crystal, theory, nearest-neighbor Co distance at the saddle point of the minimum-barrier hop [angstrom], "adatom height at the transition state of the easiest hop, relative to the clean surface's outermost atom [angstrom]", q_Bader at the saddle point of the easiest hop [e], magnitude of the adatom's Hirshfeld magnetic moment (spin only) at the easiest hop's transition state [μ_B]
lone Al ad-atom on Co(0001), RPBE, 2.35, 1.91, 0.82, 0.02